First-principles data

| Crystal | Symmetry | Case | Method | Remark | Result | measured |
|---|---|---|---|---|---|---|
| MoOBr4 | I4 | neutral Br vacancy, 30-atom cell, from the pure elements | r²SCAN+rVV10 | - | defect formation energy 1.35 eV | - |
| NbV₅IrAu | Pmm2 | - | DFT (LDA) | doubtful: it includes the strain energy of another functional's geometry | V₆IrAu–Nb₆IrAu mixing energy (Pm3̄ endmembers as reference) 38.09 meV per atom | - |
| Ta3Si | I-4 | (100) surface, 10.2 Å film | r²SCAN+SOC | doubtful: it includes the strain energy of another functional's geometry | γ_surf 2.93 J m-2 | - |
| In₅N₂P₂Sb (100) surface | I4̄m2 | film thickness 7.8 Å | DFT-PBEsol | - | γ_surf 0.55 J m-2 | - |
| wurtzite ZnSe | P63mc | - | DD-r²SCANH | - | calculated largest energy gap near the Fermi level 2.890 eV; calculated E_LUMO − E_HOMO 2.890 eV | band gap = 2.8 eV (wurtzite, 0 K, direct) |
| SrNi₂Ga₂ | I4/mmm | - | DFT-PBEsol | - | near-Fermi-level density of states (DOS, window half-width ≈ 0.2 eV) 0.728 states/eV per atom | - |
| Ca₃Al₄Sn₂ | P31m | arsenic-on-tin substitution (As_{Sn}), substituted fraction x = 1/6 | DFT-HSE06 | - | near-Fermi-level density of states (DOS, window half-width ≈ 0.4 eV) 0.286 states/eV per atom | - |
| ordered SrAs₁.₅P₁.₅ | Cm | - | DFT-PBEsol | - | reflectance at 589 nm 42.78 %; index of refraction at 589 nm 4.237; imaginary part of the refractive index at 589 nm 1.481; index of refraction at 193 nm 1.470; imaginary part of the refractive index at 193 nm 2.366 | - |